Compound & Symmetry & Case & Theory & Remark & Result \\
\hline
osmium silicide (OsSi) & Pm-3m, #221 & unsupported nanowire of diameter 0.48 nm with its axis along [110], made, 6 atoms per unit cell, composition Os3Si3 & PBEsol + non-self-consistent spin-orbit coupling on rescaled r²SCAN geometries & partly reconstructed from the ideal cut & DOS at EF 0.964 states/(eV atom) \\
Al & Fm-3m, #225 & W randomly substituted for Al, 5.8 defects per 100 lattice sites & r²SCAN on PBEsol geometries & - & DOS at EF 0.38 states/(eV atom) \\
intermetallic OsAl & Pm-3m, #221 & substrate-free layer, 2.33 nm thick, parallel to the (110) plane, 11-layer slab & PBEsol + non-self-consistent spin-orbit coupling on rescaled r²SCAN geometries & - & DOS at EF 0.715 states/(eV atom) \\
Co & P6_3/mmc, #194 & substrate-free layer, 0.79 nm thick, parallel to the (0001) plane, 4 atomic planes, ordered array of 9.6 F adatoms per nm² on the upper surface & RPBE on rescaled PBEsol geometries & a lower magnetic state may have been missed & density of states at the Fermi energy per conductor atom 0.767 states/(eV atom) \\
intermetallic CuAl2 & I4/mcm, #140 & W randomly substituted for Al, defect-to-lattice-site ratio 11.9:100, corresponding to 18% of the aluminum positions & DFT-PBEsol & a cell changed shape, which a film might not allow & DOS at EF 0.40 states/(eV atom) \\
nickel silicide (NiSi) & Pnma, #62 & V randomly substituted for Ni, starting from ferromagnetic order, with defects on 6% of nickel positions, or 3.1 out of 100 sites in the crystal & r²SCAN on PBEsol geometries & this functional tends to overestimate metals' moments & DOS at EF 0.30 states/(eV atom) \\
Ir & Fm-3m, #225 & Ar randomly substituted for Ir, 5.8 defects per 100 lattice sites & DFT-PBEsol & - & DOS at EF 0.97 states/(eV atom) \\
cobalt silicide (CoSi2) & Fm-3m, #225 & Co randomly substituted for Si, starting from ferromagnetic order, with defects on 18% of silicon positions, or 12.1 out of 100 sites in the crystal & DFT-PBEsol & - & DOS at EF 0.61 states/(eV atom) \\